First-principles data

Calculations on a C vacancy with 3 N in place of 3 Si beside it near the interface of SiO2 on the polar faces of 4H-SiC (3.8 Å into the 4H-SiC from interface 1, the Si face, (0001), of 4H-SiC against SiO2) with HSE06 (remark: one site in one model; this method missed its lab check) yield an isotropic C-13 hyperfine coupling of the atom with the most spin (charge state +4) of 220.3 MHz.